crystal, space group, system, measured, theory, remark, result
SnSi3, R3m, under +3% of biaxial strain in the (0001) plane ({111} on the underlying cubic axes), -, PBE0, -, calculated widest gap near the Fermi level 1.163 eV; calculated gap between filled and empty levels 1.163 eV
orthorhombic MoTiSi4, F222, -, -, LDA, -, volume 13.3 Å³ per atom
cubic InN, F-43m, -, "a = 4.98 Å (cubic, 300 K), density = 6.97 g/cm³ (cubic, X-ray)", PBEsol, -, lattice constant a 4.989 Å; density 6.892 g/cm³; mean distance to the nearest neighbour 2.160 Å; mean distance from In to its 4 nearest neighbours 2.160 Å
tetragonal CdBaPF(100) surface, P4/nmm, 6.6 Å thick layer, -, r²SCAN+D3(BJ), -, electron affinity 2.73 eV
TiTaAl4, Amm2, "Sn substituting for Al (site 4 of 4), 1 in 24", -, PBEsol, -, density of states within about 0.4 eV of the Fermi level 0.457 states/eV per atom
ThCr2Si2-type Rh2BaAs2, -, -, -, r2SCAN, -, density of states within about 0.4 eV of the Fermi level 0.667 states/eV per atom
Sr2Ca2Bi2O, Imm2, "(100) surface, 9.6 Å film", -, PBEsol, -, calculated smallest direct gap 0.269 eV
Hf3ZrSn4S16, P2/m, -, -, PBEsol, -, energy of formation -0.95 eV per atom
monoclinic HgSb4(001) surface, P21/c, 19.1 Å thick layer, -, PBE, -, surface energy 0.38 J/m²
monoclinic ordered In0.75Ga0.25Te0.5Se0.5, Cm, -, -, PBE+D3(BJ), -, volume 31.0 Å³ per atom
trigonal Bi2Mg2Sr, P-3m1, "Mg(i)[0] center, vs. pure elements, 30 atoms/cell", -, PBE+D3, doubtful: it includes the strain energy of another functional's geometry, defect formation energy 1.17 eV
hexagonal Al9Fe2Ba, P6/mmm, "Co(Fe) center, 1 out of 4", -, PBE, -, substitution energy -0.63 eV
GaS, -, 2D form, -, WC, -, ionization potential 6.16 eV
orthorhombic AlGa2P3(010) surface, Imm2, 5.8 Å thick layer, -, LDA, -, ionization potential 5.72 eV
trigonal AlGa2AsSb2(11-20) surface, P3m1, 4.2 Å thick layer, -, HSE06, -, ionization potential 5.51 eV
rhombohedral CdGeN2, R3m, -, -, LDA, -, density of states within about 0.2 eV of the Fermi level 0.133 states/eV per atom
monoclinic Bi3LiNa2S6, C2/m, -, -, optB88-vdW, -, energy of formation -0.98 eV per atom
CdSb, Pbca, "(001) surface, 8.5 Å film", -, PBEsol, -, surface energy 0.32 J/m²
orthorhombic NbTiSi4(010) surface, Amm2, 7.0 Å thick layer, -, PBE, -, work function 4.56 eV
corundum-type In2O3(0001) surface, -, 9.8 Å thick layer, In2O3 (Ia-3): ionisation energy = 8.15 eV, PBE, -, ionization potential 6.42 eV
monoclinic ordered Sc0.6Al0.2In0.2N, Cm, -, -, PBEsol, -, mean distance from In to its 6 nearest neighbours 2.287 Å; mean distance from Al to its 6 nearest neighbours 2.142 Å
SnSi2O6, C2, -, -, MACE-MPA-0 (machine-learned potential), -, volume 14.9 Å³ per atom
trigonal ordered InP0.5Sb0.5, P3m1, -, -, PBE, doubtful, elastic constant C44 18.63 GPa; Poisson's ratio (Hill average) 0.292; Vickers hardness (empirical estimate) 3.248 GPa; longitudinal speed of sound in a polycrystal 3.799 km/s; transverse speed of sound in a polycrystal 2.059 km/s; elastic Debye temperature 217.1 K
hexagonal NbB2, -, "v(Nb)[0] center, 24-atom supercell, Nb-rich conditions", -, PBEsol, -, defect formation energy 2.38 eV